DFT results

Zn2SnO4 (P4122), B on Sn's site, with the pure elements as reservoirs
functional: r²SCAN with HSE06 band edges
remark: not checked against measurements
formation energy with Fermi level in mid gap: 1.22 eV
most stable charge with Fermi level in mid gap: -1 e

bare Si(100), with buckled dimers (p(2×2)), band of the symmetric Hf-C stretch of CH bonded to two C and Hf (one mode per cell) at the reacting site after the step HfCp(NMe2)3 → Hf(C5H5)(NMe2)2* + NMe2*, 1.2 nm² cell
functional: DFT-PBEsol
remark: the product may have lower forms
harmonic wavenumber: 309 cm-1

a-InGaZnO4 obtained at a quenching rate of 3 K ps⁻¹, O atom (bonded to 1 In and 2 Ga; 2.20 Å from the defect) at interstitial H (charge +1; as a hydroxyl; nearest metals Ga at 2.5 Å, In at 2.7 Å, Ga at 2.9 Å, In at 3.1 Å and Zn at 3.1 Å)
functional: LAK on r²SCAN geometries
remark: such values missed their lab check; a learned potential made the glass; the sign means little, as η is near 1
quadrupole coupling C_Q of ¹⁷O: -3.50 MHz

wurtzite GaN, Ca-B pair (Ca_Ga–B_Ga), charge 0, spin 1/2, about Cs symmetry, nucleus: Ga with 4 N at 1.92 to 2.02 Å, 5.25 Å from the atom with the most spin, mean of 2 alike
functional: DD-PBE0 on HSE06 geometries
remark: the isotropic part lacks core polarization
isotropic ⁶⁹Ga hyperfine coupling a: -9.11 MHz
axial ⁶⁹Ga hyperfine coupling b (A∥ = a + 2b): 0.71 MHz

MoSi2 (I4/mmm, #139), (001) cleavage with Pd replacing Mo atoms at the fracture plane, C11b structure, 2.44 Pd per nm² or 1 per 4 primitive cells of the plane, charge-neutral cell, cleaved between atomic planes 1.33 Å apart, Si-terminated on both sides
functional: RPBE on rescaled r²SCAN geometries
remark: not checked against measurements; may depend on the slab's thickness
change in the relaxed work of separation per Pd atom (its segregation energy from the crystal to the new surface, negative if it embrittles): -1.80 eV
relative change in the relaxed work of separation (from the pure crystal's): -15.9 %
relaxed work of separation (both faces together): 3.65 J/m²

Ni_Ta defect at a depth of 3.7 Å in N-terminated ε-TaN(10-11)
functional: RPBE on rescaled rev-vdW-DF2 geometries
remark: the same calculation in rev-vdW-DF2 missed its lab check on pure metals
substitution energy (Ni taken from ferromagnetic solid Ni, Ta returned to solid Ta): 3.86 eV

Mo (Im-3m, #229), random substitution of molybdenum by fluorine, concentration of 6.0 per 100 host sites, no thermal vibrations, isotropic average
functional: r²SCAN + Kubo-Greenwood on PBEsol geometries
remark: many defects may have changed form on relaxing
residual resistivity: 51.0 μΩ cm
residual resistivity per defect concentration: 8.5 μΩ cm per % of sites

Ru substitutional for Cu at the θ-CuAl2 (211) twin boundary, solute coverage of one atom per 0.74 nm²
functional: DFT-PBEsol
remark: not checked against measurements
Rice-Wang change in the work of separation per solute atom (negative if embrittling) (solute at its most stable site on either fracture surface): 0.03 eV